Formula; Symmetry; Functional; Distance between the nearest ruthenium and germanium atoms [angstrom]; Distance between the nearest ruthenium and aluminum atoms [angstrom]
Ru3AlGe2; P4/mmm; DFT-r2SCAN; 2.55; 2.61